DFT results

formula & space group & system & method & remark & result & measured \\
\hline
silicon dioxide & - & (001)-cut slab, ~9 Å thick, outermost O replaced by S & PBE0@PBE & - & computed E_g (direct) 5.000 eV & - \\
Y3Sc4N7 & R3m & Al substituting for Y (site 3 of 3), 1 in 9 & DFT-r2SCAN & - & substitutional energy 2.45 eV & - \\
hexagonal SnSiC2 & P-6m2 & - & r2SCAN+rVV10 & - & maximum phonon frequency at Γ (simulation cell) 1021 1/cm & - \\
trigonal Pt2CuAl6 & P-3m1 & (10-10) facet, film thickness 14.3 Å & DFT-PBE & - & electron work function 4.29 eV & - \\
tetragonal CoCu2 & I4/mmm & (001) facet, film thickness 22.0 Å & PET-OMat-S (machine-learned potential) & - & γ_surf 1.59 J m-2 & - \\
orthorhombic AlGaPAs & Pmm2 & neutral arsenic on the phosphorus site (As_P), 32-atom simulation cell & DFT-PBEsol & - & computed largest eigenvalue gap in the neighborhood of the Fermi level 1.130 eV; computed HOMO-LUMO energy gap ΔE_HL 1.130 eV & - \\
CdHgZnTe3 & Imm2 & (100) surface, 9.0 Å film & DFT-PBEsol & - & average nearest-neighbour interatomic distance 2.691 Å; distance between the top and bottom atomic planes of the slab 7.355 Å; minimum interatomic distance 2.591 Å & - \\
orthorhombic W2Se3Te & Pmn2_1 & 2D sheet, thickness 1 layer & DFT-r2SCAN & doubtful & CBM depth below vacuum 3.32 eV & - \\
tetragonal La4Sn2Pb & I-42d & - & MACE-MPA-0 (machine-learned potential) & - & K_0 36 GPa & - \\
monoclinic GST-225 & Cm & neutral missing tellurium atom (v_Te) (site 4 of 5), 36-atom simulation cell & DFT-PBE & - & avg. 1NN radial relaxation around the defect (+ outward, − inward) 0.147 Å; maximum displacement of a host atom from its unrelaxed position 0.210 Å & - \\
orthorhombic CsLaZnTe3 & Cmcm & - & DFT-HSE06 & - & computed E_g 2.34 eV & band gap 2.12 eV (orthorhombic, approximate) \\
hexagonal ZrCo6Ge6 & P6/mmm & - & WC & - & computed E_g 0.00 eV & - \\
tetragonal PdZnAl4 & I422 & (100) facet, film thickness 9.3 Å & PET-OMat-S (machine-learned potential) & - & γ_surf 0.92 J m-2 & - \\
La2ScS3 & Immm & - & DFT-PBEsol & - & N(E) within ~0.4 eV of E_F 0.554 states/eV per atom; direction-averaged Drude plasma frequency 5.422 eV; direction-averaged resistivity scaling figure of merit (ρ_0λ) 11.36 10⁻¹⁶ Ω m²; E_mix (ref. LaS and ScS, both Fm-3m) 73.92 meV per atom & - \\
orthorhombic TiRuO4 & Cmmm & (100) facet, film thickness 6.5 Å & DFT-PBE & - & γ_surf 0.74 J m-2 & - \\
tetragonal Co3NiSi8 & I4/mmm & neutral nickel on the cobalt site (Ni_Co) (site 1 of 2), 24-atom simulation cell & DFT (LDA) & - & N(E) within ~0.4 eV of E_F 0.239 states/eV per atom & - \\